Computed values

HSE06 hybrid DFT run on sinoite (disilicon dinitride oxide), (B_Si + C_N) complex, charge -1, spin 1/2, about C1 symmetry, nucleus: O with 1 B at 1.49 Å and 1 Si at 1.59 Å, 2.56 Å from the atom with the most spin finished: p-projected spin magnetization within the atom's PAW sphere = 0.021 electrons
HSE06 hybrid DFT run on aluminum nitride (AlN), Na_Al, charge +2, spin 1, about C3v symmetry, nucleus: N with 3 Al at 1.91 Å and 1 Na at 2.28 Å, 3.58 Å from the atom with the most spin (remark: the ground state is unsure; may be spin-contaminated) finished: p-projected spin magnetization within the atom's PAW sphere = -0.472 electrons